Calculated properties

Calculations on a single Mo adatom on Al(111) under 3% of biaxial tension with transition-state theory on RPBE with r2SCAN+rVV10's prefactor (remark: not checked against measurements; functionals disagree on its spin) yield a rate per path of hopping in the easiest direction (25 °C) of 24 s⁻¹, a rate per path of hopping in the easiest direction (100 °C) of 5100 s⁻¹, a rate per path of hopping in the easiest direction (250 °C) of 2.3e+06 s⁻¹ and a rate per path of hopping in the easiest direction (400 °C) of 7e+07 s⁻¹.
Calculations on a F substitutional on O next to a Hf substitutional on Al (FO–HfAl) in theta-alumina (charge state -1, S = 1/2, at the O site coordinated by 3 Al (mean bond length 1.83 Å) and the Al site coordinated by 6 O (mean bond length 1.93 Å), approximately C1 symmetry) with DD-PBE0 on HSE06 geometries yield a net spin on all the Al atoms of 0.28 electrons, a net spin on all the F atoms of 0.05 electrons, a net spin on all the Hf atoms of 0.45 electrons and a net spin on all the O atoms of 0.22 electrons.
Calculations on an O atom (bonded to 1 Ga and 3 Zn; 3.99 Å from the defect) at interstitial H (charge -1; as H on metal; nearest metals Zn at 1.7 Å, Ga at 1.7 Å, Zn at 2.7 Å, Zn at 3.0 Å and Zn at 3.1 Å) in amorphous oxide of Ga and Zn in the atomic ratio 1:2 with r2SCAN meta-GGA (remark: such values missed their lab check; a learned potential made the glass; usually not the lowest form at this charge) yield a quadrupole coupling C_Q of ¹⁷O of 3.14 MHz and a field-gradient asymmetry η of 0.45.
Calculations on C out-diffusion at the Al-terminated γ-TiAl(110) surface (indices of the four-atom cell, 1.5 C atoms/nm², from its most stable site 2.15 to 5 Å deep to that up to 2.15 Å deep) with r2SCAN+rVV10 + harmonic transition-state theory on rescaled rev-vdW-DF2 geometries and vibrations (remark: not checked against measurements; the slab may have a lower magnetic state; a whole plane shifted sideways, so it may depend on the slab's size) yield a log10 of the rate constant in s⁻¹ (200 °C) of -13.1, a log10 of the rate constant in s⁻¹ (300 °C) of -8.5 and a log10 of the rate constant in s⁻¹ (400 °C) of -5.3.
Calculations on the reaction Si-O + HBr → Si-Br + H-O of one molecule with one Si-O bond in amorphous La2Si2O7 (at one 1.66 Å bond picked for a low transition state, with the attacked Si bonded to 4 O, and the leaving O to 2 Si at an angle of 123° to the bond) with PBE0-D3(BJ) on r2SCAN+rVV10 geometries (remark: the same calculation in r2SCAN+rVV10 missed its lab check on reaction energies; a learned potential made the glass; other bonds change too; the search is unsure in glasses with a metal) yield a reaction energy (from the free gas and the empty glass, negative if favourable) of 0.22 eV.
Calculations on one impact of a neutral 50 eV Ar atom on initially bare Si(100), with buckled dimers (p(2×2)), after adding 13.5 F per nm² (incident at 55° from the normal, on a line that passes 1.98 Å from F 1.0 Å above the top and 0.81 Å from F 0.9 Å above the top, slab at 0 K, at the moment of the greatest force on the projectile) with RPBE on r2SCAN geometries (remark: not checked against measurements; one trajectory, not a mean) yield a potential energy (relative to the slab at rest and the projectile far away) of 13.78 eV.
Calculations on the etch step (*O)3SiF + ClF3(g) → (*O)2SiF2 + *OClF2 (ClF3 breaking the Si-O back bond) on amorphous SiO2 with 4.1 F per nm² (at the Si that starts bonded to F at 1.56, O at 1.61, O at 1.62 and O at 1.64 Å, whose 1.64 Å bond breaks, 1.45 nm² cell) with r2SCAN+rVV10 (remark: this method missed its lab check on barriers; a lower path may exist; one patch of a glass that a learned potential made; one site of one small amorphous model; the surface is metastable, as it has a lower form) yield an activation barrier (from the adsorbed state) of 0.83 eV, a transition-state energy (relative to the separated reactants) of 0.29 eV, a reverse barrier of 1.59 eV and an overall barrier (largest rise from any state to a later one) of 0.83 eV.
Calculations on the reaction NH2N(CH3)2(g) → NH2* + N(CH3)2* (dissociative adsorption; NH2 goes to the Al rest atom and N(CH3)2 to the Al adatom) at an adatom and the nearest rest atom (bare Al and bare Al) on clean AlN(0001)-(2×2) surface with Al adatoms (1.00 nm² supercell) with r2SCAN+rVV10 yield a change in the cell's outward dipole (at the transition state, from the surface before the step) of 0.55 e Å and a change in the cell's outward dipole (with the products adsorbed, from the surface before the step) of -0.15 e Å.
Calculations on the band of the symmetric Hf-O stretch of OH bonded to two Hf (mixed with the Hf-O stretch of OH bonded to Hf; one mode per cell) on a-HfO2 (6.7 OH/nm²) (cell area 1.2 nm²) with r2SCAN+rVV10 (remark: one small patch, and a learned potential made the glass; less sure, as it couples to atoms that were held) yield a share of the named motion in the band of 40 %.
With r2SCAN+rVV10 on r2SCAN geometries, we obtain for (001) cleavage of titanium digermanide (No. 70) (C54 phase, b < a < c, cleaved at the 2.19 Å interlayer spacing, both surfaces terminated by Ti and Ge) (remark: not checked against measurements; the slab may have begun to change phase, so it may depend on the thickness) a relaxed work of separation (both faces together, in the 1×1 cell) of 3.81 J/m².
With optB88-vdW//rev-vdW-DF2, we obtain for cyclo[CCHCHCHCHCH] adsorbed on Si-terminated tetragonal WSi2(112) precovered with 14.5 Si per nm² (surface cell area 1.24 nm²) (remark: the same calculation in rev-vdW-DF2 missed its lab check on clean surfaces; the surface itself rearranges; the layer rearranges into a lower form than its reference; the search may have missed a lower arrangement of the layer) a formation energy (against CH4(g) and H2(g)) of 5.41 eV and a change in adsorption energy from the clean surface (positive if weaker) of -0.08 eV.
Calculations on the reaction RuH(PF3)* → RuH* + PF3* on Al/Ru-terminated RuAl(110) with rev-vdW-DF2 (remark: this method missed its lab check; a ligand is bound by another atom than usual; the saddle has no imaginary mode on a rigid slab) yield an activation barrier from the adsorbed reactant of 0.11 eV.
With PBEsol (partly with r2SCAN force constants) + T-matrix and Boltzmann transport, we obtain for a Cr substitutional on Zn (CrZn) in B4 zinc oxide (q = +1, S = 3/2, without phonon–carrier scattering, n_def = 1×10²⁰ cm⁻³) (remark: the same calculation in r2SCAN missed its lab check on dopants that give free carriers; leaves out scattering by the defect's spin or reorientation; the force constants are rough; sensitive to a small gap between the defect's levels) a mean phonon-defect scattering rate from the mass change alone (1.5 THz) of 0.042 ns⁻¹, a mean phonon-defect scattering rate from the mass change alone (2 THz) of 0.15 ns⁻¹, a mean phonon-defect scattering rate from the mass change alone (3 THz) of 2.0 ns⁻¹ and a mean phonon-defect scattering rate from the mass change alone (4 THz) of 3.9 ns⁻¹.
With transition-state theory with Eckart tunneling on r2SCAN-D4//ωB97X-D3(BJ), we obtain for the gas-phase ligand exchange Co(tmeda)Cl2 + SiH2Cl2 → CoH(tmeda)Cl + SiHCl3 (tmeda: tetramethylethylenediamine) (remark: not checked against measurements) a log10 of the rate constant in cm³ molecule⁻¹ s⁻¹ (100 °C, high-pressure limit) of -25.2, a log10 of the rate constant in cm³ molecule⁻¹ s⁻¹ (200 °C, high-pressure limit) of -23.3, a log10 of the rate constant in cm³ molecule⁻¹ s⁻¹ (300 °C, high-pressure limit) of -22.1 and a log10 of the rate constant in cm³ molecule⁻¹ s⁻¹ (400 °C, high-pressure limit) of -21.2.
With PBEsol ΔSCF on r2SCAN geometries, we obtain for a Cd substitutional on Ga next to the P vacancy (CdGa–VP) in zinc-blende gallium phosphide (No. 216) (charge -2, atom: Cd with 3 P at 2.59 to 2.74 Å and 3 Ga at 2.74 to 3.19 Å, part of the defect) (remark: such values missed their lab check, which had only other elements; one k-point can split like atoms by about 0.3 eV) a core-level Cd 3d binding-energy shift (relative to Cd on Ga's site at charge -1) of -0.12 eV.
Calculations on TaCl5* → TaCl4* + Cl* on the Al-terminated Al3Ta(110) surface with 5.0 C2H5/nm² preadsorbed (surface cell area 1.4 nm²) with rev-vdW-DF2 (remark: this method missed its lab check on clean surfaces' barriers; the layer rearranges into a higher form than its reference, and a lower one may exist; no saddle was found on the path; it binds differently on the clean surface) yield an energy of the proposed path's top less that on the clean surface, both relative to the gas of 2.49 eV.
With r2SCAN+rVV10, we obtain for the reaction La-O + NH3 → La-NH2 + H-O of one molecule with one La-O bond in vitreous La2O3 (product, typical 2.34 Å bond, attacked La [7 O], leaving O [4 La, 96°, 102° and 102° to the bond]) (remark: a learned potential made the glass; other bonds change too; the attacked bond doesn't fully break) a distance from the attacked La to the leaving O of 2.48 Å, a distance from the attacked La to the molecule's N of 2.92 Å, a distance from the molecule's N to the transferred H of 3.68 Å and a distance from the leaving O to the transferred H of 1.02 Å.
With rev-vdW-DF2//r2SCAN+rVV10, we obtain for the reaction PH3(g) → PH2* + H* (dissociative adsorption) at two neighbouring top atoms (bare C and bare C) on (111) surface of diamond covered with hydrogen except at the reaction site (0.88 nm² surface cell) (remark: r2SCAN+rVV10 missed its lab check on barriers; a spin crossing wasn't calculated; its electronic state is in doubt) an activation barrier (from the adsorbed state) of -0.02 eV, a reverse barrier of 3.17 eV and an overall barrier (largest rise from any state to a later one) of 0.00 eV.
With HISS, we obtain for Se on As's site next to interstitial H in zinc-blende GaAs (F-43m) (net spin 0 μB at charge +2 and 1 μB at charge +1, in a metastable form at charge +1) (remark: one charge is never the lowest (negative U); the pair isn't bound at some charges; this method missed its lab check) a transition level above valence band (+2/+1) of 1.15 eV and a transition level below conduction band (+2/+1) of 0.57 eV.
With G0W0@ωB97X-D3(BJ)//ωB97X-D3(BJ), we obtain for gaseous Cu(hfac)2 (name: bis(hexafluoroacetylacetonato)copper) (remark: not checked against measurements) a binding energy of occupied level 43 (counted from the highest, with levels of like energy grouped) of 19.6 eV, a binding energy of occupied level 44 (counted from the highest, with levels of like energy grouped) of 20.7 eV, a binding energy of occupied level 45 (counted from the highest, with levels of like energy grouped) of 21.4 eV, a binding energy of occupied level 46 (counted from the highest, with levels of like energy grouped) of 22.4 eV, a binding energy of occupied level 47 (counted from the highest, with levels of like energy grouped) of 24.1 eV and a binding energy of occupied level 48 (counted from the highest, with levels of like energy grouped) of 25.0 eV.
With DD-PBE0 on HSE06 geometries, we obtain for a vanadium substitutional on Si next to a H interstitial defect in 4H-silicon carbide (4H polytype, charge -2, spin 1, on the quasi-cubic site of Si, about Cs symmetry, nucleus: Si with 4 C at 1.82 to 1.90 Å, 3.11 Å from the atom with the most spin, mean of 2 alike) (remark: the isotropic part lacks core polarization) an isotropic ²⁹Si hyperfine coupling a of -17.9 MHz and an axial ²⁹Si hyperfine coupling b (A∥ = a + 2b) of -0.95 MHz.
Calculations on an O atom (bonded to 2 In and 2 Zn at 2.00 to 2.24 Å) in amorphous In-Zn oxide (In:Zn = 1:1) (defect-free, quenched sample 6) with LAK on r2SCAN geometries (remark: such values missed their lab check; a learned potential made the glass; the sign means little, as η is near 1) yield a quadrupole coupling C_Q of ¹⁷O of -2.12 MHz.
With HSE06 hybrid DFT, we obtain for a La substitutional on Zr (LaZr) in zirconium silicate (No. 141) (charge +1, spin 1, about C1 symmetry, nucleus: O with 1 Si at 1.60 Å, 1 Zr at 2.14 Å and 1 La at 2.44 Å, 2.43 Å from the atom with the most spin) (remark: the defect's images may have set the spin's place) a principal ¹⁷O hyperfine value (smallest in size) of 4.69 MHz, a principal ¹⁷O hyperfine value (middle in size) of 4.87 MHz, a principal ¹⁷O hyperfine value (largest in size) of -17.3 MHz and a core-polarization part of the isotropic ¹⁷O hyperfine coupling of 6.16 MHz.
With r2SCAN meta-GGA, we obtain for N on P's site next to Si on In's site in zinc-blende InP (F-43m) (charge +1, C3v symmetry, local vibrational mode: the highest of 6, mainly a stretch of Si-N) an isotope shift of the harmonic wavenumber (³⁰Si in place of ²⁸Si at the defect's Si) of -6.1 cm-1 and an isotope shift of the harmonic wavenumber (¹⁵N in place of ¹⁴N at the defect's N) of -14.8 cm-1.
With r2SCAN meta-GGA, we obtain for the O site occupied by H in a stack of amorphous HfO2 between two TiN(001) contacts (in a-HfO2, 8.3 Å from the outermost atomic plane of the electrode at interface 1, coordinated by 3 Hf, 8.6×10¹³ cm⁻²) (remark: one site in one model) a charge state at the electrode's Fermi level of 1 e, a number of Bader electrons that the electrode gains from the defect of 0.43, a Bader charge of the H atom of -0.58 e and a length of the H atom's shortest bond, to Hf of 1.990 Å.
Calculations on diamond (Fd-3m) with Ge on 3.12% of the C sites (5.5×10²¹ cm⁻³) (periodic array of neutral dopants, at the undoped r2SCAN lattice, no spin-orbit coupling) with LAK on r2SCAN geometries (remark: not checked against measurements) yield a number of free carriers per dopant in the host's bands of 0.00.
Calculations on an In atom (bonded to 5 O at 2.06 to 2.23 Å) in amorphous In-Zn oxide (In:Zn = 5:1) (defect-free, quenched sample 7) with r2SCAN with semicore states (remark: such values missed their lab check, which had only other elements; a learned potential made the glass) yield a quadrupole coupling C_Q of ¹¹⁵In of 200 MHz.
Calculations on a Si atom (bonded to 3 N at 1.73 to 1.77 Å and 1 Si at 2.64 Å; 1.3 Å from the defect's centre; 3.3 Å into the amorphous Si3N4 from the interface at the N face (000-1) of Al0.25Ga0.75N) at an N vacancy (charge -1; 4.0 Å into the amorphous Si3N4 from the interface at the N face (000-1) of Al0.25Ga0.75N) in a stack of Al0.25Ga0.75N capped with Si3N4 on its polar surfaces with PBEsol ΔSCF on HSE06 geometries (remark: atoms' shifts narrowly missed their lab check; one small model of the interface; a bond of the stack has broken; the frozen core made Si's shifts 12% too large in test molecules) yield a core-level Si 2p binding-energy shift (relative to the same atom without the defect) of -0.55 eV, an initial-state part of the Si 2p shift (relative to the same atom without the defect) of -0.06 eV and a final-state (screening) part of the Si 2p shift (relative to the same atom without the defect) of -0.49 eV.
With PBEsol on HSE06 geometries, we obtain for Bi on Ga's site in beta-Ga2O3 (C2/m) (charge +1, spin 1/2, on the Ga site with 6 O at a mean 2.00 Å, about Cs symmetry, nucleus: O with 2 Ga at 1.86 to 1.97 Å and 1 Bi at 2.14 Å, 2.14 Å from the atom with the most spin, mean of 2 alike) an isotropic ¹⁷O hyperfine coupling a of -53.3 MHz, an axial ¹⁷O hyperfine coupling b (A∥ = a + 2b) of -22.5 MHz, a quadrupole coupling eQVzz/h of ¹⁷O of 5.30 MHz and a net spin on the atom (in its Voronoi cell) of 0.140 electrons.
Calculations on gaseous SiHCl(N(CH3)2)2 with ωB97X-D3(BJ) yield a dipole moment of 2.28 D.
With HSE06 hybrid DFT, we obtain for C on O's site next to Mg on Zr's site in monoclinic ZrO2 (P21/c) (charge 0, spin 1, on the O site with 3 Zr at a mean 2.09 Å, about C1 symmetry, nucleus: O with 3 Zr at 2.03 to 2.13 Å, 2.76 Å from the atom with the most spin) an isotropic ¹⁷O hyperfine coupling a of -7.24 MHz, an axial ¹⁷O hyperfine coupling b (A∥ = a + 2b) of -2.69 MHz, a net spin on the atom (in its Voronoi cell) of 0.037 electrons, a net s spin on the atom (in its PAW sphere) of 0.002 electrons and a net p spin on the atom (in its PAW sphere) of 0.024 electrons.
With optB88-vdW//rev-vdW-DF2, we obtain for SiHCl2 on Si-terminated Mo3Si(110) with a preadsorbed CO density of 3.0 × 10¹⁴ cm⁻² (surface cell area 1.35 nm²) (remark: the same calculation in rev-vdW-DF2 missed its lab check on clean surfaces) a formation energy (against HCl(g), SiH4(g) and H2(g)) of -2.81 eV and a change in adsorption energy from the clean surface (positive if weaker) of 0.03 eV.